* HfO2(-111) (monoclinic, fluorinated, F coverage 18.3 nm⁻²), surface Hf atom (bonded to 3 O and 5 F, and to N of the adsorbate; 1.6 Å below the adsorbate-free surface's top heavy atom) beside intact adsorbed Hf(NMe2)4, coverage 0.76 per nm²: PBEsol ΔSCF on r²SCAN+rVV10 geometries (remark: its lab check passed, but had no case like this; the surface is metastable, as it has a lower form; a bond of the surface opens; less sure for a transition metal in a compound) Hf 4f7/2 relative binding energy (substrate line set to zero) 1.24 eV